Calculated properties

Q: What does r²SCAN give for Ba2CaMnSe4 (space group P2/m, #10)?
A: The total magnetic moment per atom is 0.00 μ_B/atom.

Q: What does r²SCAN give for TiMnRuAl (space group F-43m, #216)?
A: The heat of formation is -0.58 eV per atom.

Task: estimate the r²SCAN+DMFT at 600 K with a fixed double counting, paramagnetic result for Mn5FeAl3B6 (space group Amm2, #38) (double counting: fixed, bands: r2scan, kelvin: 600).
Answer: gap in the paramagnetic DMFT spectral function 0.0 eV, max. long-lived local moment mz (DMFT, PM phase) 0.80 μB and largest DMFT instantaneous local moment m_inst along the spin quantisation axis 1.88 μB

Q: What does HSE give for Ag4RuO5 (space group P-1, #2)?
A: The heat of formation is -0.31 eV per atom.

Q: What does r²SCAN+U give for NiSc3O6 (space group R-3, #148)?
A: The total magnetic moment per atom is 0.10 μ_B/atom.

Q: What does HSE give for YOsO4 (space group P21, #4)?
A: The calculated bandgap energy is 1.98 eV.

Task: estimate the r²SCAN+U result for Ga2V4O9 (space group C2/c, #15).
Answer: total magnetic moment per atom 0.00 μ_B/atom

Task: estimate the r²SCAN result for Sr3O2(SO4) (space group P-1).
Answer: heat of formation -2.56 eV per atom

Task: estimate the PET-MAD, harmonic, on a structure that the potential relaxed and DFT didn't result for Ag5BiSeS3 (space group Cmc21, #36).
Answer: frequency of the softest zone-centre optic mode with a machine-learning interatomic potential (negative when imaginary) 13 1/cm, ω_max(Γ) (MLIP, no LO-TO splitting) 311 1/cm, minimum phonon frequency over cell-doubling q-points with a machine-learned interatomic potential (negative values denote imaginary frequencies) -10 1/cm, frequency of the most unstable phonon mode with a machine-learned interatomic potential (negative, or 0 if all modes are stable) -10 1/cm and upper limit of the phonon spectrum predicted by an ML potential 311 1/cm

Task: estimate the a photovoltaic cell's simulation (drift-diffusion, with HSE06's gap and AMSET on r²SCAN's bands) result for PdPS (space group Pbcn, #60).
Answer: power conversion efficiency under lamp illumination 13.1 %, fill factor under lamp illumination 76 %, short-circuit photocurrent normalised to incident optical power from the lamp 237 mA/W and open-circuit voltage under lamp illumination 0.72 V

Task: estimate the HSE result for ThCuAsSe (space group Pnma, #62).
Answer: calculated bandgap energy 0.37 eV

Task: estimate the PBEsol against the same mixture result for LaCo4B (space group P6/mmm) (compare: mixture).
Answer: PBEsol energy relative to the mixture of competing phases 7 meV per atom